Computed values

An O atom (neighbours Ga at 1.80 Å (which has 4 O), Zn at 1.94 Å (5 O), Zn at 1.95 Å (4 O); 2.33 Å from the defect) at interstitial H (charge 0; as H on metal; nearest metals Zn at 1.9 Å, Zn at 2.5 Å, Ga at 2.5 Å, Zn at 2.7 Å and Ga at 3.0 Å) in amorphous oxide with a metal composition of In:Ga:Zn = 1:3:2 was studied in r2SCAN (remark: a learned potential made the glass; the structure isn't a minimum in HSE06; this form is never the stable one in HSE06), where its one-third of the trace of the ¹⁷O hyperfine tensor equals -24.9 MHz, its ¹⁷O HFC tensor principal value of least magnitude equals -5.3 MHz, its ¹⁷O hyperfine coupling A_yy (intermediate-magnitude principal value) equals -5.8 MHz and its ¹⁷O hyperfine tensor eigenvalue of greatest magnitude equals -63.4 MHz.
An O atom (neighbours Ga at 1.80 Å (which has 4 O), Ga at 1.92 Å (4 O), In at 2.24 Å (4 O); 1.96 Å from the defect) at an O vacancy (charge +1; the missing O was bonded to 1 In and 2 Ga; nearest metals In at 1.7 Å, Ga at 1.8 Å, Ga at 2.3 Å, Ga at 3.2 Å and Ga at 3.6 Å) in low-density a-InGaZnO4 (ρ = 4.75 g/cm³) was studied in HSE06 on r2SCAN geometries (remark: not checked against measurements; a learned potential made the glass; this form is never the stable one in HSE06), where its one-third of the trace of the ¹⁷O hyperfine tensor equals -53.9 MHz, its ¹⁷O HFC tensor principal value of least magnitude equals -45.4 MHz, its ¹⁷O hyperfine coupling A_yy (intermediate-magnitude principal value) equals -45.6 MHz and its ¹⁷O hyperfine tensor eigenvalue of greatest magnitude equals -70.8 MHz.
Within HSE06 on r2SCAN geometries, an O atom (neighbours Zn at 1.96 Å (which has 3 O), Zn at 1.99 Å (4 O), Zn at 2.03 Å (4 O), Zn at 2.28 Å (5 O); 6.05 Å from the defect) at an O vacancy holding one H (charge 0; as H on metal; the missing O was bonded to 1 In and 2 Zn; nearest metals Zn at 1.8 Å, In at 2.2 Å, Zn at 2.5 Å, Zn at 2.8 Å and Zn at 3.0 Å) in amorphous oxide with a metal composition of In:Ga:Zn = 1:3:6 (remark: not checked against measurements; a learned potential made the glass; it may ionize in a larger cell; this form is never the stable one in HSE06) is found to have a one-third of the trace of the ¹⁷O hyperfine tensor of -46.6 MHz, a ¹⁷O HFC tensor principal value of least magnitude of -40.0 MHz, a ¹⁷O hyperfine coupling A_yy (intermediate-magnitude principal value) of -40.5 MHz and a ¹⁷O hyperfine tensor eigenvalue of greatest magnitude of -59.2 MHz.
Within HSE06 on r2SCAN geometries, an O atom (neighbours Ga at 1.85 Å (which has 4 O), Ga at 1.85 Å (3 O), Zn at 1.96 Å (4 O); 3.36 Å from the defect) at an O vacancy (charge +1; the missing O was bonded to 3 Ga; nearest metals Ga at 1.8 Å, Ga at 2.0 Å, Ga at 2.1 Å, Zn at 3.3 Å and Zn at 3.6 Å) in amorphous ternary oxide containing gallium and zinc in a mole ratio of 1 to 1 (remark: not checked against measurements; a learned potential made the glass; this form is never the stable one in HSE06) is found to have a one-third of the trace of the ¹⁷O hyperfine tensor of -68.0 MHz, a ¹⁷O HFC tensor principal value of least magnitude of -54.7 MHz, a ¹⁷O hyperfine coupling A_yy (intermediate-magnitude principal value) of -55.2 MHz and a ¹⁷O hyperfine tensor eigenvalue of greatest magnitude of -94.2 MHz.